First-principles data

Q: What does HSE06 hybrid DFT give for interstitial Cr in Dy2O3 (space group Ia-3)?
A: The closest chromium–oxygen distance, charge state +4 is 1.77 Å, the closest chromium–oxygen distance, charge state +3 is 2.03 Å, the closest chromium–oxygen distance, charge state +2 is 2.07 Å, the closest chromium–oxygen distance, charge state +1 is 2.31 Å and the closest chromium–oxygen distance, charge state 0 is 1.97 Å.